First-principles data

Within PBEsol+SOC, Ga_Sn in monoclinic Mg₂Sn₂GeO₈ (C2/m, No. 12) (1-in-4 replacement) is found to have a net spin moment of the cell of 0.999 μB, a largest spin moment on one atom of 0.395 μB and a largest orbital moment on one atom, in size of 0.009 μB.
V_I⁰ (site 2 of 4) in monoclinic TlAlI₄ (P2₁/c, No. 14) (24-atom simulation cell) was studied in PBEsol+SOC, where its net spin moment of the cell equals 1.065 μB, its largest spin moment on one atom equals 0.170 μB and its largest orbital moment on one atom, in size equals 0.008 μB.
V_Ca⁰ in hexagonal Ca₃SiO₅ (P6₃mc, No. 186) (36-atom simulation cell) was studied in TM (remark: doubtful), where its net spin moment of the cell equals 2 μB.
Within DFT-r2SCAN, P_Se in triclinic K₂SnSeTe (P-1, No. 2) (1-in-6 replacement) (remark: doubtful: the moment doesn't fit the electron count, so bands are partly filled on this k-mesh) is found to have a net spin moment of the cell of 0.739 μB and a largest spin moment on one atom of 0.066 μB.
Within DFT-PBEsol, Zn substituting for B (site 2 of 5) in Al2B5N7 (R3m) (20% Zn) (remark: doubtful) is found to have a net spin moment of the cell of 0.252 μB and a largest spin moment on one atom of 0.131 μB.
Bi_Mo (site 2 of 3) in orthorhombic Mo₂Se₃Te (Imm2, No. 44) (x_Bi = 12.5%) was studied in DFT (LDA) (remark: doubtful), where its net spin moment of the cell equals 0.012 μB and its largest spin moment on one atom equals 0.004 μB.
Within DFT (LDA), Se_Sn⁰ (next to 4 S and 2 Se) in monoclinic VSn₃S₆Se₂ (Cm, No. 8) (24-atom simulation cell) is found to have a net spin moment of the cell of 1.975 μB and a largest spin moment on one atom of 1.546 μB.
Within DFT-PBEsol, Cu substituting for Zn (site 3 of 6) in ZnSe (Cm) (1 in 18) (remark: doubtful) is found to have a net spin moment of the cell of 0.332 μB and a largest spin moment on one atom of 0.093 μB.
Vanadium substituting for copper in cubic CuBC₄N₄ (P-43m, No. 215) (1-in-4 replacement) was studied in DFT-PBEsol, where its net spin moment of the cell equals 4 μB.
Within MS-B86bl, S substituting for F in Cs3TeO3F3 (R3) (1 in 9) is found to have a net spin moment of the cell of 1 μB and a largest spin moment on one atom of 0.354 μB.
Si_O (site 2 of 5) in β-MgMoO₄ (C2/m, No. 12) (1-in-32 replacement) was studied in DFT-r2SCAN, where its net spin moment of the cell equals 2 μB.
Within sX-LDA, C_N⁰ in orthorhombic C₃N (Cmmm, No. 65) (32-atom simulation cell) (remark: doubtful) is found to have a net spin moment of the cell of 0.000 μB.
Within DFT-r2SCAN, V_Cs⁰ in rhombohedral CsLaSTe (R3m, No. 160) (28-atom simulation cell) (remark: doubtful: the moment doesn't fit the electron count, so bands are partly filled on this k-mesh) is found to have a net spin moment of the cell of 0.554 μB and a largest spin moment on one atom of 0.072 μB.
Within TM, W_Zr in cubic perovskite BaZrO₃ (1-in-8 replacement) is found to have a net spin moment of the cell of 2 μB and a largest spin moment on one atom of 1.189 μB.
Si_In in rhombohedral Sr₃InCrO₆ (R-3c, No. 167) (1-in-4 replacement) was studied in DFT-PBEsol (remark: not the ground state; doubtful: the moment doesn't fit the electron count, so bands are partly filled on this k-mesh), where its net spin moment of the cell equals 11.52 μB and its largest spin moment on one atom equals 2.369 μB.
Within DFT-PBEsol, V_Sr⁰ in monoclinic Sr₂ScNbO₆ (C2/m, No. 12) (30-atom simulation cell) is found to have a net spin moment of the cell of 1.998 μB and a largest spin moment on one atom of 0.209 μB.